Computed values

Crystal; Symmetry; System; Functional; Remark; Result
tetragonal InAl2P2As; I-4m2, no. 119; (110) in-plane biaxial strain of -1.5%; MACE-MPA-0 (machine-learned potential); -; "strain energy 3.213 meV atom⁻¹; mean in-plane stress σ_∥ (positive = tensile) -1.475 GPa"
rhombohedral CoIr3Sb4Te4; R3, no. 146; (0001) in-plane biaxial strain of +2.4%; PET-OMat-S (machine-learned potential); -; "strain energy 16.61 meV atom⁻¹; mean in-plane stress σ_∥ (positive = tensile) 4.736 GPa"
chalcostibite CuSbS2; -; uniaxially strained by +1% along [001], zero transverse strain; r2SCAN+rVV10; -; "strain energy 0.498 meV atom⁻¹; uniaxial normal stress (compression negative) 0.761 GPa"
tetragonal ordered Mg0.5Hg0.5Te; P-4m2, no. 115; (001) in-plane biaxial strain of -0.5%; r²SCAN; -; "strain energy 0.204 meV atom⁻¹; mean in-plane stress σ_∥ (positive = tensile) -0.192 GPa"
GaAl7N8; Cmmm; +2% biaxial strain in the (001) plane; PBEsol; -; "strain energy 13.21 meV atom⁻¹; mean in-plane stress σ_∥ (positive = tensile) 12.31 GPa"
monoclinic ZnCd2C3N6; C2/m, no. 12; (010) in-plane biaxial strain of +1%; r²SCAN; -; "strain energy 1.729 meV atom⁻¹; mean in-plane stress σ_∥ (positive = tensile) 2.238 GPa"
10H-SiC; P3m1; +1% uniaxial strain along [0001], other dimensions held; Tersoff (force field); -; "strain energy 1.732 meV atom⁻¹; uniaxial normal stress (compression negative) 5.322 GPa"
monoclinic RbSnInBr4Cl2; C2, no. 5; under biaxial strain of -2.4% in the (001) plane, other dimensions fixed; PBEsol; -; "strain energy 5.224 meV atom⁻¹; mean in-plane stress σ_∥ (positive = tensile) -1.001 GPa"
trigonal BeZnSe2; P3m1, no. 156; [0001] axis strained uniaxially by -1.5%; OFR2; -; "strain energy 2.041 meV atom⁻¹; uniaxial normal stress (compression negative) -2.130 GPa"
rhombohedral InAl4AsSb4; R3m, no. 160; [11-20] axis strained uniaxially by +0.75%; CHGNet 0.3.0 (machine-learned potential); -; "strain energy 0.067 meV atom⁻¹; uniaxial normal stress (compression negative) 0.109 GPa"
orthorhombic SrZn2O3; Immm, no. 71; (001) in-plane biaxial strain of -1.5%; MS1; -; "strain energy 3.035 meV atom⁻¹; mean in-plane stress σ_∥ (positive = tensile) -2.713 GPa"
hexagonal La2O3; -; strained +5.4% in shear between [1-100] and [0001]; LDA; -; "strain energy 10.17 meV atom⁻¹; τ 3.876 GPa"
K2NiF4-type Ca2SiO4; -; (100) in-plane biaxial strain of +2%; rev-vdW-DF2; -; "strain energy 8.069 meV atom⁻¹; mean in-plane stress σ_∥ (positive = tensile) 5.787 GPa"
rhombohedral Sn5SSe3Te; R3m, no. 160; [0001] axis strained uniaxially by -0.75%; HISS; -; "strain energy 0.231 meV atom⁻¹; uniaxial normal stress (compression negative) -0.182 GPa"
trigonal W3MoS4Te4; P3m1, no. 156; (0001) in-plane biaxial strain of -2%; PET-OMAD-S+D3(BJ) (machine-learned potential); -; "strain energy 11.53 meV atom⁻¹; mean in-plane stress σ_∥ (positive = tensile) -4.888 GPa"
rhombohedral ordered Ga0.5Al0.5N; R3m, no. 160; under biaxial strain of +2% in the (10-10) plane, other dimensions fixed; PBEsol; -; "strain energy 12.58 meV atom⁻¹; mean in-plane stress σ_∥ (positive = tensile) 8.842 GPa"
tetragonal MgAg2Cu; I4/mmm, no. 139; (110) in-plane biaxial strain of +2.4%; HSE06; doubtful; strain energy 8.644 meV atom⁻¹
Ba2TlTaO6; Fm-3m; -0.8% uniaxial strain along [001]; PBEsol; -; "strain energy 0.543 meV atom⁻¹; uniaxial normal stress (compression negative) -1.484 GPa"
tetragonal Cs2SrF4; I4/mmm, no. 139; (001) in-plane biaxial strain of +1%; r2SCAN+rVV10+SOC; -; "strain energy 1.127 meV atom⁻¹; mean in-plane stress σ_∥ (positive = tensile) 0.758 GPa"
rhombohedral MgLu2GeO6; R3, no. 146; (0001) in-plane biaxial strain of +1.2%; r2SCAN+SOC; -; "strain energy 3.918 meV atom⁻¹; mean in-plane stress σ_∥ (positive = tensile) 4.670 GPa"
monoclinic SnGe3SeTe3; Pm, no. 6; (001) in-plane biaxial strain of -1%; LDA; -; "strain energy 1.215 meV atom⁻¹; mean in-plane stress σ_∥ (positive = tensile) -0.643 GPa"
cubic NbRu2Al; Fm-3m, no. 225; [111] axis strained uniaxially by +1.5%; HSE06; -; "strain energy 3.643 meV atom⁻¹; uniaxial normal stress (compression negative) 5.336 GPa"
rhombohedral ordered PbSe0.8Te0.2; R-3m, no. 166; (0001) in-plane biaxial strain of +1%; r²SCAN; -; "strain energy 1.343 meV atom⁻¹; mean in-plane stress σ_∥ (positive = tensile) 0.700 GPa"
monoclinic InSbSeTe2; C2/m, no. 12; [010] axis strained uniaxially by +3%; HSE06+D3(BJ); -; "strain energy 4.687 meV atom⁻¹; uniaxial normal stress (compression negative) 1.761 GPa"
SrHfO3; Cmcm; +2% biaxial strain in the (001) plane, other dimensions held; PET-MAD-S 1.6+D3(BJ) (machine-learned potential); -; "strain energy 12.80 meV atom⁻¹; mean in-plane stress σ_∥ (positive = tensile) 7.335 GPa"
monoclinic In4AlSb3P2; Cm, no. 8; under biaxial strain of +1% in the (001) plane, other dimensions fixed; r²SCAN; -; "strain energy 2.267 meV atom⁻¹; mean in-plane stress σ_∥ (positive = tensile) 1.185 GPa"
MgCdHg3S5; R3m; -4.5% biaxial strain in the (10-10) plane; r²SCAN; -; "strain energy 23.71 meV atom⁻¹; mean in-plane stress σ_∥ (positive = tensile) -3.300 GPa"
AgAlS2; P3m1; -0.8% biaxial strain in the (11-20) plane; SOGGA; -; "strain energy 1.360 meV atom⁻¹; mean in-plane stress σ_∥ (positive = tensile) -1.488 GPa"
monoclinic ordered PbS0.25Te0.75; C2/m, no. 12; [010] axis strained uniaxially by -0.75%; PBEsol; -; "strain energy 0.284 meV atom⁻¹; uniaxial normal stress (compression negative) -0.384 GPa"
scheelite-type CaMoO4; -; (001) in-plane biaxial strain of +2%; LDA; -; "strain energy 5.778 meV atom⁻¹; mean in-plane stress σ_∥ (positive = tensile) 3.616 GPa"
cinnabar (HgS); P3221; +1.6% biaxial strain in the (11-20) plane, other dimensions held; r2SCAN+D4+SOC; -; "strain energy 1.976 meV atom⁻¹; mean in-plane stress σ_∥ (positive = tensile) 0.770 GPa"
gamma-TaNO; -; (001) in-plane biaxial strain of -0.8%; PBEsol; -; "strain energy 2.626 meV atom⁻¹; mean in-plane stress σ_∥ (positive = tensile) -3.945 GPa"